DFT results

According to r²SCAN+rVV10, Hf0.5Zr0.5O2:Si (Pca2₁, Si on 6.25% of cation sites) ((111) film at 0% biaxial strain, one quasi-random Hf15Zr15Si2O64 cell, uniform polarization reversal through the tetragonal structure) (remark: not checked against measurements; the tetragonal structure is distorted) has a polarisation switching barrier of 21.9 meV per formula unit, an energy of the polarization-reversed state with respect to the starting state, for a fixed dopant arrangement of 8.2 meV per formula unit, a ½ΔP on switching, c-axis component of 44.2 μC/cm2 and a spontaneous polarization in the film thickness direction of 25.8 μC/cm2.

At the DFT (PBEsol) level, In/Ta co-substituted Pca2₁ HfO2 (In on 6.25% of cation sites, Ta on 6.25% of cation sites) (stress-free, one quasi-random Hf28In2Ta2O64 cell, uniform polarization reversal with oxygen crossing the cation planes, through Pbcm) (remark: not checked against measurements) shows a polarisation switching barrier of 163.2 meV per formula unit, an energy of the polarization-reversed state with respect to the starting state, for a fixed dopant arrangement of 0.8 meV per formula unit and a ½ΔP on switching, c-axis component of 68.1 μC/cm2.

At the DFT-LDA level, wurtzite AlN carrying Be on the cation sublattice at 4.17% site occupancy and O on the anion sublattice at 4.17% site occupancy (stress-free, one quasi-random Al46Be2N46O2 cell, uniform polarization reversal through the layered hexagonal structure) (remark: not checked against measurements) shows a polarisation switching barrier of 193.5 meV per formula unit, an energy of the polarization-reversed state with respect to the starting state, for a fixed dopant arrangement of 0.8 meV per formula unit and a ½ΔP on switching, c-axis component of 135.3 μC/cm2.

At the DFT (PBEsol) level, Pca2₁ ZrO2 with 3.12% Sr on cation sites, compensated by vacancies on 1.56% of O sites ((001) film at -1% biaxial strain, one quasi-random Zr31SrO63 cell, lowest unconstrained path found for polarization reversal in 32 formula units) (remark: not checked against measurements) shows a polarisation switching barrier of 25.9 meV per formula unit.

According to r²SCAN+rVV10, polar orthorhombic (Pca21) ZrO2 with Nb on 12.5% of the cation sites and compensating vacancies on 3.12% of the cation sites (stress-free, one quasi-random Zr27Nb4O64 cell, lowest unconstrained path found for polarization reversal in 32 formula units) (remark: not checked against measurements) has a polarisation switching barrier of 30.0 meV per formula unit.

At the r²SCAN+rVV10 level, wurtzite AlN with B on 16.7% of the cation sites ((0001) film at -2% biaxial strain, one quasi-random Al40B8N48 cell, uniform polarization reversal through the layered hexagonal structure) (remark: not checked against measurements) shows a polarisation switching barrier of 441.9 meV per formula unit and an energy of the polarization-reversed state with respect to the starting state, for a fixed dopant arrangement of 1.3 meV per formula unit.

At the r2SCAN meta-GGA level, magnesium-doped wurtzite ZnO (50% of cation sites) ((0001) film at 0% biaxial strain, one quasi-random Zn24Mg24O48 cell, uniform polarization reversal through the layered hexagonal structure) (remark: not checked against measurements) shows a polarisation switching barrier of 177.3 meV per formula unit and an energy of the polarization-reversed state with respect to the starting state, for a fixed dopant arrangement of 0.0 meV per formula unit.

According to r²SCAN+rVV10, wurtzite AlN with Yb on 33.3% of the cation sites (stress-free, one quasi-random Al32Yb16N48 cell, lowest unconstrained path found for polarization reversal in 48 formula units) (remark: not checked against measurements) has a polarisation switching barrier of 47.2 meV per formula unit.

At the DFT (PBEsol) level, Mg and Ti co-doped wurtzite GaN (25% and 25% of cation sites, respectively) (stress-free, one quasi-random Ga24Mg12Ti12N48 cell, uniform polarization reversal through the layered hexagonal structure) (remark: not checked against measurements) shows a polarisation switching barrier of 130.4 meV per formula unit, an energy of the polarization-reversed state with respect to the starting state, for a fixed dopant arrangement of 14.9 meV per formula unit and a ½ΔP on switching, c-axis component of 118.8 μC/cm2.

At the r²SCAN+rVV10 level, Pca2₁ Hf0.5Zr0.5O2 with 6.25% Zn on cation sites, compensated by vacancies on 3.12% of O sites (stress-free, one quasi-random Hf15Zr15Zn2O62 cell, uniform polarization reversal through the tetragonal structure) (remark: not checked against measurements) shows a polarisation switching barrier of 36.3 meV per formula unit, an energy of the polarization-reversed state with respect to the starting state, for a fixed dopant arrangement of 6.0 meV per formula unit and a ½ΔP on switching, c-axis component of 45.5 μC/cm2.

At the r²SCAN+rVV10 level, Nb- and N-doped o-HfO2 (Pca2₁), Nb on 6.25% of cation sites and N on 3.12% of anion sites (stress-free, one quasi-random Hf30Nb2O62N2 cell, uniform polarization reversal with the polar and spacer layers swapping roles) (remark: not checked against measurements) shows a polarisation switching barrier of 80.4 meV per formula unit, an energy of the polarization-reversed state with respect to the starting state, for a fixed dopant arrangement of 0.4 meV per formula unit and a ½ΔP on switching, c-axis component of 54.9 μC/cm2.

At the HSE06 on r²SCAN+rVV10 geometries level, polar orthorhombic (Pca21) Hf0.5Zr0.5O2 with Al on 3.12% of the cation sites and F on 1.56% of the anion sites (stress-free, one quasi-random Zr16Hf15AlO63F cell, uniform polarization reversal with oxygen crossing the cation planes, through Pbcm) (remark: not checked against measurements) shows a polarisation switching barrier of 174.0 meV per formula unit.

According to r²SCAN+rVV10, Hf0.5Zr0.5O2:Te (Pca2₁, Te on 12.5% of cation sites) (stress-free, one quasi-random Hf14Zr14Te4O64 cell, lowest unconstrained path found for polarization reversal in 32 formula units) (remark: not checked against measurements) has a polarisation switching barrier of 59.2 meV per formula unit.

At the DFT (PBEsol) level, polar orthorhombic (Pca21) ZrO2 with Gd on 3.12% of the cation sites and Nb on 3.12% of the cation sites (stress-free, one quasi-random Zr30GdNbO64 cell, lowest unconstrained path found for polarization reversal in 32 formula units) (remark: not checked against measurements) shows a polarisation switching barrier of 31.2 meV per formula unit.

According to DFT-LDA, Lu/Nb co-substituted Pca2₁ HfO2 (Lu on 12.5% of cation sites, Nb on 12.5% of cation sites) (stress-free, one quasi-random Hf24Lu4Nb4O64 cell, lowest unconstrained path found for polarization reversal in 32 formula units) (remark: not checked against measurements) has a polarisation switching barrier of 49.6 meV per formula unit.

At the DFT (PBEsol) level, Pca2₁ HfO2 with 3.12% Mg on cation sites, compensated by vacancies on 1.56% of O sites ((111) film at -2% biaxial strain, one quasi-random Hf31MgO63 cell, lowest unconstrained path found for polarization reversal in 32 formula units) (remark: not checked against measurements) shows a polarisation switching barrier of 26.9 meV per formula unit.

At the r2SCAN meta-GGA level, Ca and Ti co-doped wurtzite GaN (12.5% and 12.5% of cation sites, respectively) (stress-free, one quasi-random Ga36Ca6Ti6N48 cell, uniform polarization reversal through the layered hexagonal structure) (remark: not checked against measurements) shows a polarisation switching barrier of 310.0 meV per formula unit, an energy of the polarization-reversed state with respect to the starting state, for a fixed dopant arrangement of -2.0 meV per formula unit and a ½ΔP on switching, c-axis component of 123.8 μC/cm2.

At the HSE06 on r²SCAN+rVV10 geometries level, Pca2₁ ZrO2 with 6.25% Gd on cation sites, compensated by vacancies on 1.56% of O sites ((111) film at +2% biaxial strain, one quasi-random Zr30Gd2O63 cell, uniform polarization reversal with the polar and spacer layers swapping roles) (remark: not checked against measurements) shows a polarisation switching barrier of 10.4 meV per formula unit.

At the r2SCAN meta-GGA level, Pca2₁ ZrO2 with 6.25% Y on cation sites, compensated by vacancies on 1.56% of O sites ((111) film at -2% biaxial strain, one quasi-random Zr30Y2O63 cell, lowest unconstrained path found for polarization reversal in 32 formula units) (remark: not checked against measurements) shows a polarisation switching barrier of 23.4 meV per formula unit.

According to r2SCAN meta-GGA, polar orthorhombic (Pca21) Hf0.5Zr0.5O2 with Gd on 12.5% of the cation sites and Nb on 12.5% of the cation sites (stress-free, one quasi-random Hf12Zr12Gd4Nb4O64 cell, uniform polarization reversal with oxygen crossing the cation planes, through Pbcm) (remark: not checked against measurements) has a polarisation switching barrier of 130.6 meV per formula unit, an energy of the polarization-reversed state with respect to the starting state, for a fixed dopant arrangement of 1.0 meV per formula unit and a ½ΔP on switching, c-axis component of 69.1 μC/cm2.

At the DFT-LDA level, wurtzite ZnO with Mg on 16.7% of the cation sites (stress-free, one quasi-random Zn40Mg8O48 cell, uniform polarization reversal through the layered hexagonal structure) (remark: not checked against measurements) shows a polarisation switching barrier of 88.7 meV per formula unit and an energy of the polarization-reversed state with respect to the starting state, for a fixed dopant arrangement of -0.1 meV per formula unit.

At the r2SCAN meta-GGA level, scandium-doped wurtzite AlN (8.33% of cation sites) ((0001) film at +2% biaxial strain, one quasi-random Al44Sc4N48 cell, uniform polarization reversal through the layered hexagonal structure) (remark: not checked against measurements) shows a polarisation switching barrier of 242.5 meV per formula unit and an energy of the polarization-reversed state with respect to the starting state, for a fixed dopant arrangement of 0.0 meV per formula unit.

According to DFT (PBEsol), wurtzite AlN with Ca on 8.33% of the cation sites and Si on 8.33% of the cation sites ((0001) film at -1% biaxial strain, one quasi-random Al40Ca4Si4N48 cell, uniform polarization reversal through the layered hexagonal structure) (remark: not checked against measurements) has a polarisation switching barrier of 498.3 meV per formula unit, an energy of the polarization-reversed state with respect to the starting state, for a fixed dopant arrangement of 1.5 meV per formula unit and a ½ΔP on switching, c-axis component of 136.5 μC/cm2.

According to DFT (PBEsol), Pca2_1 ZrO2:Ce (12.5% of cation sites) with the dopants placed in successive adjacent cation planes perpendicular to the polar phase's c axis (stress-free, Zr28Ce4O64 cell, uniform polarization reversal through the tetragonal structure) (remark: not checked against measurements) has a polarisation switching barrier of 14.5 meV per formula unit, an energy of the polarization-reversed state with respect to the starting state, for a fixed dopant arrangement of 0.0 meV per formula unit and a ½ΔP on switching, c-axis component of 47.1 μC/cm2.

According to HSE06 on r²SCAN+rVV10 geometries, Pca2₁ HfO2 with 6.25% Al on cation sites, compensated by vacancies on 1.56% of O sites ((001) film at -3% biaxial strain, one quasi-random Hf30Al2O63 cell, uniform polarization reversal with the polar and spacer layers swapping roles) (remark: not checked against measurements) has a polarisation switching barrier of 67.1 meV per formula unit.

According to r²SCAN+rVV10, wurtzite AlN with La on 8.33% of the cation sites, with the dopants confined to every second basal plane (stress-free, Al44La4N48 cell, lowest unconstrained path found for polarization reversal in 48 formula units) (remark: not checked against measurements) has a polarisation switching barrier of 75.6 meV per formula unit.

At the r2SCAN meta-GGA level, layer-doped Pca21 ZrO2 (Sr cation fraction 6.25%, adjacent cation planes parallel to the ab plane filled in succession, charge compensated by vacancies on 3.12% of the O sublattice) (stress-free, Zr30Sr2O62 cell, uniform polarization reversal with oxygen crossing the cation planes, through Pbcm) (remark: not checked against measurements) shows a polarisation switching barrier of 138.4 meV per formula unit, an energy of the polarization-reversed state with respect to the starting state, for a fixed dopant arrangement of 0.0 meV per formula unit and a ½ΔP on switching, c-axis component of 61.5 μC/cm2.

At the r²SCAN+rVV10 level, Pca2₁ Hf0.5Zr0.5O2 with 6.25% Gd on cation sites, compensated by vacancies on 1.56% of O sites ((111) film at +1% biaxial strain, one quasi-random Hf15Zr15Gd2O63 cell, uniform polarization reversal with oxygen crossing the cation planes, through Pbcm) (remark: not checked against measurements) shows a polarisation switching barrier of 149.6 meV per formula unit, an energy of the polarization-reversed state with respect to the starting state, for a fixed dopant arrangement of 1.1 meV per formula unit, a ½ΔP on switching, c-axis component of 67.4 μC/cm2 and a spontaneous polarization in the film thickness direction of 38.8 μC/cm2.

According to HSE06 on r²SCAN+rVV10 geometries, polar orthorhombic (Pca21) ZrO2 with Si on 6.25% of the cation sites, with the dopants filling adjacent cation planes in turn, normal to the polar phase's c axis (stress-free, Zr30Si2O64 cell, uniform polarization reversal with oxygen crossing the cation planes, through Pbcm) (remark: not checked against measurements) has a polarisation switching barrier of 181.7 meV per formula unit.

According to DFT (PBEsol), lanthanum-doped wurtzite GaN (8.33% of cation sites) ((0001) film at 0% biaxial strain, one quasi-random Ga44La4N48 cell, uniform polarization reversal through the layered hexagonal structure) (remark: not checked against measurements) has a polarisation switching barrier of 480.2 meV per formula unit, an energy of the polarization-reversed state with respect to the starting state, for a fixed dopant arrangement of 1.1 meV per formula unit and a ½ΔP on switching, c-axis component of 126.0 μC/cm2.

According to DFT-LDA, Pca2₁ Hf0.5Zr0.5O2 with 6.25% Sc on cation sites, compensated by vacancies on 1.56% of O sites ((111) film at +3% biaxial strain, one quasi-random Hf15Zr15Sc2O63 cell, uniform polarization reversal with oxygen crossing the cation planes, through Pbcm) (remark: not checked against measurements) has a polarisation switching barrier of 168.3 meV per formula unit, an energy of the polarization-reversed state with respect to the starting state, for a fixed dopant arrangement of -6.7 meV per formula unit and a ½ΔP on switching, c-axis component of 72.7 μC/cm2.

At the HSE06 on r²SCAN+rVV10 geometries level, magnesium-doped wurtzite ZnO (66.7% of cation sites) ((0001) film at 0% biaxial strain, one quasi-random Mg32Zn16O48 cell, uniform polarization reversal through the layered hexagonal structure) (remark: not checked against measurements) shows a polarisation switching barrier of 169.7 meV per formula unit.